Simulation summary

IrPt2Ni2Si4 (P3m1) by PBE => V/N 15.2 Å3/atom
NaMnGaF6 (P-31c) by PBE+U => V/N 12.8 Å3/atom